Crystal, Symmetry, Case, Functional, Remark, Result, measured
SrSnO2, P21/c, -, PBEsol, -, cell volume per atom 17 Å3/atom, -
GaAl5P4Sb2, "P1, no. 1", "neutral P vacancy (site 2 of 4), 24-site supercell", HSE06, -, calculated HOMO-LUMO gap 0.000 eV; M_tot per cell 1 Bohr magnetons; maximum local spin moment 0.082 Bohr magnetons, -
Ti6Ni16Ge7, "Fm-3m, no. 225", "Mo replacing Ti, 1 of 6 replaced", PBEsol, -, cell parameter a 11.24 Å; mean distance between the dopant and its 17 nearest neighbours 2.901 Å; relative change in volume per atom -0.348 %, -
HfZr2Ti2N5, "Immm, no. 71", -, WC, -, DOS near EF (about ±0.4 eV) 0.393 states/eV per atom, -
cobalt, "Fm-3m, no. 225", "(111) surface plane, d_slab = 12.0 Å", PBEsol, -, magnetic moment 1.7 Bohr magnetons per atom, -
GaAl4As3Sb2, Cm, -, PBE, -, cell parameter a 7.262 Å; lattice constant b 4.193 Å; lattice parameter c 17.32 Å, -
Ge9Si, Cm, "neutral Ge vacancy (site 1 of 9), 30-atom cell", r²SCAN, -, average displacement of first-nearest-neighbor atoms away from the defect site -0.323 Å; greatest distance moved by any host atom 0.435 Å, -
Sn2SiGeO8, "Pmmm, no. 47", -, SevenNet-0 (machine-learned potential), -, E_f -1.8 eV atom⁻¹, -
Cd2SeTe, P3m1, "neutral Cd vacancy (site 2 of 6), 36-atom cell", PBE, doubtful, M_tot per cell 0.240 Bohr magnetons; maximum local spin moment 0.039 Bohr magnetons, -
PtPdZn2, Cmcm, "(001) surface, 4.0 Å film", PBEsol, -, work function 4.7 eV, -
ZrSeTe, "P3m1, no. 156", "atomically thin sheet, 3-layer-thick film", PBE+D3(BJ), -, cleavage energy 0.5 J/m², -
W2MoS5Se, Cm, "sheet, 1 layer", LDA, -, hole eff. mass (directional harmonic avg.) 0.654 mₑ, -
Ba4Ta2O9, P63/m, "neutral Ba vacancy (site 3 of 3), 30-atom cell, from the pure elements", PBE, doubtful: it includes the strain energy of another functional's geometry, ΔEf 7.8 eV, -
Ge2Sn, P-3m1, "(11-20) surface, 8.6 Å film, hydrogen-capped", PBE, -, E_vac − E_VBM 4.5 eV, -
CoNiGeSi, "Pmc2_1, no. 26", -, PET-OMat-S (machine-learned potential), without LO-TO splitting, top zone-centre optical mode 385 cm-1, -
Mo3RuSi4, "P-6m2, no. 187", -, AM05, doubtful: it includes the strain energy of another functional's geometry, E_f -0.5 eV atom⁻¹, -
ordered GeS0.5Se0.5, "P2_1/m, no. 11", "atomically thin sheet, 3-layer-thick film", r²SCAN, -, electron affinity (EA) 3.6 eV, -
GdScO3, Pnma, "(100) surface, 11.5 Å film", r²SCAN, doubtful: it includes the strain energy of another functional's geometry, surface energy σ 1.4 J/m², -
3C-SiC, F-43m, -, PBEsol, -, calculated bandgap 1.2 eV, "band gap = 2.39 eV (cubic, 300 K)"
Au3In2Bi, "C2/m, no. 12", "(010) surface plane, d_slab = 5.4 Å", PBE, -, DOS near EF (about ±0.2 eV) 0.495 states/eV per atom, -
GeTe, -, "(11-20) film, about 10 Å thick, with Sn for the outermost Ge", PBEsol, -, ⟨dNN⟩ 2.829 Å; height difference Δz between the highest and lowest atoms 8.325 Å; separation between a replacement atom and the closest atom in the rest of the thin film 2.868 Å, -
In3TeSeS, "P3m1, no. 156", "(11-20) surface plane, d_slab = 6.2 Å", PBEsol, -, work function 4.4 eV, -
TiW2NiGe8, "Pm, no. 6", -, PBE, -, E_f -0.1 eV atom⁻¹, -
niobium arsenide, "I4_1md, no. 109", "(100) surface plane, d_slab = 5.2 Å", PET-OMAD-S (machine-learned potential), -, surface energy σ 2.4 J/m², -
WMo2S6, "Cm, no. 8", "atomically thin sheet, 2-layer-thick film", GLLB-SC, -, calculated bandgap 1.8 eV, -
Al3PSb2, "Imm2, no. 44", "(100) surface plane, d_slab = 6.3 Å", PBEsol, -, surface energy σ 0.7 J/m², -
TaMoGe2Si2, "C2/m, no. 12", -, PBE, -, calculated bandgap 0.0 eV, -
Cd2ZnSeTe2, "P3m1, no. 156", "S replacing Se, 1 of 4 replaced", PBEsol, -, ΔE_sub 0.0 eV, -
barium disilicide, "I4_1/amd, no. 141", "(110) surface plane, d_slab = 8.3 Å", PBE, -, calculated bandgap 0.0 eV, "bulk BaSi2 (orthorhombic): band gap = 1.3 eV (polycrystal, resistivity vs temperature)"
ReW2MoTe8, Pm, -, PBE+D3(BJ), -, E_f -0.1 eV atom⁻¹, -
Ti6CN5, "P-1, no. 2", "Se replacing N (site 1 of 3), 1 of 10 replaced", r²SCAN, -, ΔE_sub 5.0 eV, -
NaAlGe, "P4/nmm, no. 129", "Bi replacing Ge, 1 of 8 replaced", r²SCAN, doubtful: it includes the strain energy of another functional's geometry, ΔE_sub 0.6 eV, -